Computed values

According to HSE06 hybrid DFT, trigonal Be₅Cd₃S₄Se₄ (space group P3m1) (at a pressure of 16 GPa) has a volume change of -15.70 %.
According to r2SCAN+rVV10, trigonal S₄Sn₂Te₂Zr (space group P3̄m1) (at a pressure of 8 GPa) has a volume change of -14.73 %.
At the r2SCAN meta-GGA level, tetragonal SeSn₃Te₂ (space group I4/mmm) (at a pressure of 3 GPa) shows a volume change of -5.516 %.
At the HSE06 hybrid DFT level, tetragonal Rb₃MnO₄ (rubidium manganese oxide) (space group I4̄2m) (at a pressure of 1 GPa) shows a volume change of -2.915 %.
According to r2SCAN meta-GGA, tetragonal intermetallic La₂Zn₅Al₃ (space group P4̄m2) (at a pressure of 3 GPa) has a volume change of -3.603 %.
At the r2SCAN meta-GGA level, trigonal Hg₂SSe₂Zn (space group P3m1) (at a pressure of 6 GPa) shows a volume change of -6.628 %.
According to r2SCAN meta-GGA, tetragonal intermetallic Nb₃W₄Mo (space group I4/mmm) (at a pressure of 5 GPa) has a volume change of -1.851 %.
At the r2SCAN meta-GGA level, rhombohedral C₇Mo₃Si₄ (space group R3m) (at a pressure of 10 GPa) shows a volume change of -4.000 %.
At the HSE06+D3 level, trigonal Al₃Ga₅Se₅Te₃ (space group P3m1) (at a pressure of 0.5 GPa) shows a volume change of -2.925 %.
According to HSE06 hybrid DFT, tetragonal LuAgS₂ (lutetium silver sulfide) (space group I4₁md) (at a pressure of 3 GPa) has a volume change of -4.123 %.
At the HSE06+D3 level, hexagonal ordered BCl₁.₅I₁.₅ (space group P6̄) (at a pressure of 1.5 GPa) shows a volume change of -20.63 %.
At the r2SCAN meta-GGA level, PtNi3Si2 (space group P-6m2) (at 1.5 GPa) shows a volume change of -0.683 %.